According to B1WC, MgBe2P2 (P-3m1) has a theoretical energy band gap of 1.45 eV.
According to r2SCAN-L, Zr2GaSb3 (P-4m2) has a density of states within about 0.2 eV of the Fermi energy of 0.359 states/eV per atom.
According to DFT-HSE06, Cd2HgZn3O6 (P3m1) (on the lattice of Mg2HgZn3O6) has a theoretical energy band gap of 0.43 eV.
At the HISS level, LaRh2NiB (P4/mmm) shows a theoretical energy band gap of 0.00 eV.
According to DFT-r2SCAN, YCuSe2 (R-3m) has a lowest zone-center optical phonon frequency (negative if imaginary) of 60.91 1/cm, an average ε_∞ of 5.660, a long-wavelength refractive index n_∞ averaged over polarisation directions of 2.379 and a birefringence Δn (n_e − n_o) of 0.165.
At the DFT-HSE06 level, CaNiCuSi (P6_3mc) shows a density of states within about 0.2 eV of the Fermi energy of 0.304 states/eV per atom.
At the rVV10 level, AlGaO3 (Cmc2_1) shows a cell volume per atom of 10.3 Å³/atom.
According to DFT-r2SCAN, Ca3CoC4 (C2/m) (+1% biaxial strain in the (100) plane, other dimensions held) has a density of states within about 0.2 eV of the Fermi energy of 0.304 states/eV per atom, an E_strain of 1.404 meV atom⁻¹ and an average in-plane normal stress (+ tensile, − compressive) of 1.402 GPa.
According to rVV10, PtSeTe (C2/m) (+2.25% shear strain between [010] and [001]) (remark: without LO-TO splitting) has a highest phonon wavenumber at q = 0 (without LO–TO splitting) of 193 1/cm.
At the HSE06+D3 level, LaFI2 (P6_3/mmc) (remark: without LO-TO splitting) shows a highest phonon wavenumber at q = 0 (without LO–TO splitting) of 256 1/cm.
At the DFT-r2SCAN level, ordered Ta0.2Nb0.8 (I4/mmm) shows a resistivity ρ at 300 K of 22.4 μΩ·cm.
According to DFT-PBEsol, Ca6SeSTe4 (C2/m) has a cell volume per atom of 28.5 Å³/atom.